First-principles data

* porous organosilicate glass (SiCOH) with a CH3:Si ratio of 2:3 (Si27C18O45H54 model), reaction Si-CH3 + HF → Si-F + CH4 of one molecule with one Si-CH3 bond, one bond chosen as representative, 1.83 Å long, coordination 3 O + 1 C at the attacked Si and 3 H + 1 Si at the leaving C, angles to the bond at that C 110°, 110°, 112°: PBE0-D3(BJ) on r²SCAN+rVV10 geometries (remark: the glass is a bond-switching model) theoretical gap of the cell at Γ (before the molecule comes) 7.82 eV, theoretical gap of the cell at Γ (with the molecule beside it, before it reacts) 7.87 eV, theoretical gap of the cell at Γ (at the transition state) 7.78 eV, theoretical gap of the cell at Γ (in the product) 7.87 eV
* non-crystalline Zr2Al2O7, reaction Zr-O + HF → Zr-F + H-O of one molecule with one Zr-O bond, for cleavage of one 2.22 Å bond chosen for its low final-state energy, with attack on Zr bound to 7 O and the leaving O bridging 3 Zr at 87° and 104° to the cleaved bond: PBE0-D3(BJ) on r²SCAN+rVV10 geometries (remark: a learned potential made the glass; the molecule splits at another bond first) theoretical gap of the cell at Γ (in the product) 6.22 eV
* non-crystalline Al2SiO5, reaction Si-O + H2O → Si-OH + H-O of one molecule with one Si-O bond, for one 1.57 Å Si–O bond chosen for a low-energy transition state, attacked Si bonded to 4 O, leaving O bonded to 1 Si and 1 Al with a bond angle of 147°: r²SCAN+rVV10 (remark: a learned potential made the glass) theoretical gap of the cell at Γ (before the molecule comes) 4.53 eV, theoretical gap of the cell at Γ (with the molecule beside it, before it reacts) 4.42 eV
* hydrogenated a-SiCN containing 39 atom % H (Si36N22C28H54 supercell), reaction Si-N + HF → Si-F + H-N of one molecule with one Si-N bond, one representative bond, length 1.73 Å, reacting Si center with 1 H and 3 N neighbors, departing N with 3 Si at 100° and 131° relative to the bond: PBE0-D3(BJ) on r²SCAN+rVV10 geometries (remark: the glass is a bond-switching model; the attacked bond doesn't fully break) theoretical gap of the cell at Γ (in the product) 5.71 eV
* amorphous Hf2Si2O5N2, reaction Si-O + HF → Si-F + H-O of one molecule with one Si-O bond, at one 1.63 Å bond picked as typical, with the attacked Si bonded to 1 O and 3 N, and the leaving O to 2 Si at an angle of 132° to the bond: r²SCAN+rVV10 (remark: a learned potential made the glass) theoretical gap of the cell at Γ (before the molecule comes) 3.14 eV
* F-doped silicon oxide (SiOF) with 7 at.% F (amorphous Si36F8O68 model), reaction Si-O + HCl → Si-Cl + H-O of one molecule with one Si-O bond, for cleavage of one 1.62 Å bond selected for a low transition-state energy, where the attacked Si has 4 O neighbors and the departing O has 2 Si neighbors, with an Si–O–Si angle of 131°: PBE0-D3(BJ) on r²SCAN+rVV10 geometries (remark: the glass is a bond-switching model; leaves out any barrier to the bond's final parting; a higher saddle may lie on the way) theoretical gap of the cell at Γ (at the transition state) 6.98 eV
* organosilicate glass (SiCOH) with one methyl group to three Si (modelled as Si30C10O55H30), reaction Si-O + H2O → Si-OH + H-O of one molecule with one Si-O bond, at one 1.6 Å bond picked as typical, with the attacked Si bonded to 4 O, and the leaving O to 2 Si at an angle of 164° to the bond: PBE0-D3(BJ) on r²SCAN+rVV10 geometries (remark: the glass is a bond-switching model; a higher saddle may lie on the way) theoretical gap of the cell at Γ (at the transition state) 7.79 eV
* borosilicate glass with four B to 15 Si (modelled as Si30B8O72), reaction B-O + HF → B-F + H-O of one molecule with one B-O bond, at one 1.36 Å bond picked as typical, with the attacked B bonded to 3 O, and the leaving O to 1 B and 1 Si at an angle of 145° to the bond: PBE0-D3(BJ) on r²SCAN+rVV10 geometries (remark: the glass is a bond-switching model) theoretical gap of the cell at Γ (before the molecule comes) 8.25 eV, theoretical gap of the cell at Γ (with the molecule beside it, before it reacts) 8.22 eV